1. CaGa2S4 (calcium gallium sulfide) (space group Fddd), Ga self-interstitial (Ga_i): r²SCAN with HSE06 band edges PL band width W(300 K) for hole capture by the -1 state 0.41 eV
2. LiSrP3O9 (space group P-1), (001) surface, terminated by O over O and Sr: r2SCAN E_surf 0.60 J/m²
3. beta-PbO (space group Pbcm), C on O's site: r²SCAN+rVV10 with HSE06 band edges E(4+/3+) - E_VBM 0.58 eV, E_CBM - E(4+/3+) 2.38 eV, E(1-/2-) - E_VBM 2.02 eV, E_CBM - E(1-/2-) 0.93 eV
4. NbFeB (space group P-62m), (0001) surface, terminated by Fe3B2 over Nb3B: r2SCAN vacuum work function 4.16 eV